{"formula": "CdCN₂", "sg": "#166", "xc": "r²SCAN", "% change in a per 1% change in cell volume": 0.47, "percent expansion of the c axis for 1% volume expansion": 0.05}
{"formula": "MgAlBO₄", "sg": "#62", "xc": "r²SCAN", "% change in a per 1% change in cell volume": 0.47, "axial strain εb (%) at a volume strain of 1%": 0.30, "percent expansion of the c axis for 1% volume expansion": 0.24}
{"formula": "Mn₂VSbO₆", "sg": "#14", "xc": "r²SCAN+U", "% change in a per 1% change in cell volume": 0.33, "axial strain εb (%) at a volume strain of 1%": 0.24, "percent expansion of the c axis for 1% volume expansion": 0.40}
{"formula": "SnGeVO6", "sg": "P42nm", "xc": "r²SCAN+U", "% change in a per 1% change in cell volume": 0.39, "percent expansion of the c axis for 1% volume expansion": 0.21}
{"formula": "Ba3SiS5", "sg": "Pnma", "xc": "r²SCAN+rVV10", "% change in a per 1% change in cell volume": 0.41, "axial strain εb (%) at a volume strain of 1%": 0.20, "percent expansion of the c axis for 1% volume expansion": 0.39}
{"formula": "Zr2TiO6", "sg": "P42/mnm", "xc": "r²SCAN", "% change in a per 1% change in cell volume": 0.40, "percent expansion of the c axis for 1% volume expansion": 0.19}
{"formula": "Cu2Ti3O8", "sg": "C2/m", "xc": "r²SCAN", "% change in a per 1% change in cell volume": 0.65, "axial strain εb (%) at a volume strain of 1%": 0.17, "percent expansion of the c axis for 1% volume expansion": 0.25}
{"formula": "TiBe12", "sg": "I4/mmm", "xc": "r²SCAN", "% change in a per 1% change in cell volume": 0.32, "percent expansion of the c axis for 1% volume expansion": 0.35}
{"formula": "Cu₂BeSiS₄", "sg": "#121", "xc": "r²SCAN", "% change in a per 1% change in cell volume": 0.34, "percent expansion of the c axis for 1% volume expansion": 0.32}
{"formula": "Al₄TiO₈", "sg": "#12", "xc": "r²SCAN", "% change in a per 1% change in cell volume": 0.52, "axial strain εb (%) at a volume strain of 1%": 0.20, "percent expansion of the c axis for 1% volume expansion": 0.23}
{"formula": "Sr₂Ni(SeO₃)₂Cl₂", "sg": "#14", "xc": "r²SCAN+U", "% change in a per 1% change in cell volume": 0.19, "axial strain εb (%) at a volume strain of 1%": 0.34, "percent expansion of the c axis for 1% volume expansion": 0.44}
{"formula": "TiTaMoO₆", "sg": "#163", "xc": "r²SCAN+U", "% change in a per 1% change in cell volume": 0.18, "percent expansion of the c axis for 1% volume expansion": 0.63}
{"formula": "Ta2AlC MAX phase", "sg": "P63/mmc", "xc": "r²SCAN", "% change in a per 1% change in cell volume": 0.33, "percent expansion of the c axis for 1% volume expansion": 0.34}
{"formula": "BaMnAsF", "sg": "P4/nmm", "xc": "r²SCAN", "% change in a per 1% change in cell volume": 0.30, "percent expansion of the c axis for 1% volume expansion": 0.39}
{"formula": "GdGaO3", "sg": "Pnma", "xc": "r²SCAN", "% change in a per 1% change in cell volume": 0.37, "axial strain εb (%) at a volume strain of 1%": 0.34, "percent expansion of the c axis for 1% volume expansion": 0.29}
{"formula": "Na₆ZnS₄", "sg": "#186", "xc": "r²SCAN", "% change in a per 1% change in cell volume": 0.29, "percent expansion of the c axis for 1% volume expansion": 0.41}
{"formula": "Sr₂LaIrO₆", "sg": "#148", "xc": "r²SCAN", "% change in a per 1% change in cell volume": 0.26, "percent expansion of the c axis for 1% volume expansion": 0.47}
{"formula": "CaAl₂Se₄", "sg": "#66", "xc": "r²SCAN+rVV10", "% change in a per 1% change in cell volume": 0.18, "axial strain εb (%) at a volume strain of 1%": 0.43, "percent expansion of the c axis for 1% volume expansion": 0.39}
{"formula": "Ba₃Sc₄O₉", "sg": "#166", "xc": "r²SCAN", "% change in a per 1% change in cell volume": 0.34, "percent expansion of the c axis for 1% volume expansion": 0.32}
{"formula": "Sr₂GaTaO₆", "sg": "#87", "xc": "r²SCAN", "% change in a per 1% change in cell volume": 0.36, "percent expansion of the c axis for 1% volume expansion": 0.29}
{"formula": "CrN", "sg": "#187", "xc": "r²SCAN", "% change in a per 1% change in cell volume": 0.38, "percent expansion of the c axis for 1% volume expansion": 0.23}
{"formula": "CuInO(PO₄)", "sg": "#62", "xc": "r²SCAN", "% change in a per 1% change in cell volume": 0.50, "axial strain εb (%) at a volume strain of 1%": 0.24, "percent expansion of the c axis for 1% volume expansion": 0.25}
{"formula": "La₆BiO₁₂", "sg": "#148", "xc": "r²SCAN", "remark": "In frozen waves, with the same functional and other k-points, the mode nearest to the one at 80 cm⁻¹ lies at 90, so that frequency is doubtful", "% change in a per 1% change in cell volume": 0.34, "percent expansion of the c axis for 1% volume expansion": 0.33}
{"formula": "K₆Co₂O₅", "sg": "#136", "xc": "r²SCAN+U", "% change in a per 1% change in cell volume": 0.41, "percent expansion of the c axis for 1% volume expansion": 0.18}
{"formula": "Al2SbAs", "sg": "I-42d", "xc": "r²SCAN+rVV10", "% change in a per 1% change in cell volume": 0.34, "percent expansion of the c axis for 1% volume expansion": 0.33}
{"formula": "Ca₃NbO₆", "sg": "#14", "xc": "r²SCAN", "remark": "In frozen waves, with the same functional and other k-points, the mode nearest to the one at 319i cm⁻¹ lies at 286i, so that frequency is doubtful; In frozen waves, with the same functional and other k-points, the mode nearest to the one at 130i cm⁻¹ lies at 113i, so that frequency is doubtful", "% change in a per 1% change in cell volume": 0.28, "axial strain εb (%) at a volume strain of 1%": 0.22, "percent expansion of the c axis for 1% volume expansion": 0.47}
{"formula": "MnGaGe", "sg": "#129", "xc": "r²SCAN", "% change in a per 1% change in cell volume": 0.40, "percent expansion of the c axis for 1% volume expansion": 0.20}
{"formula": "InAlSb₂", "sg": "#122", "xc": "r²SCAN+rVV10", "% change in a per 1% change in cell volume": 0.34, "percent expansion of the c axis for 1% volume expansion": 0.32}
{"formula": "HoMn₆Sn₆", "sg": "#191", "xc": "r²SCAN", "% change in a per 1% change in cell volume": 0.39, "percent expansion of the c axis for 1% volume expansion": 0.22}
{"formula": "Rb₂AgNbSe₄", "sg": "#70", "xc": "r²SCAN+rVV10", "% change in a per 1% change in cell volume": 0.13, "axial strain εb (%) at a volume strain of 1%": 0.47, "percent expansion of the c axis for 1% volume expansion": 0.40}
{"formula": "HfNiAl", "sg": "#189", "xc": "r²SCAN", "% change in a per 1% change in cell volume": 0.30, "percent expansion of the c axis for 1% volume expansion": 0.40}
{"formula": "Bi₃AlO₆", "sg": "#36", "xc": "r²SCAN", "% change in a per 1% change in cell volume": 0.57, "axial strain εb (%) at a volume strain of 1%": 0.78, "percent expansion of the c axis for 1% volume expansion": -0.35}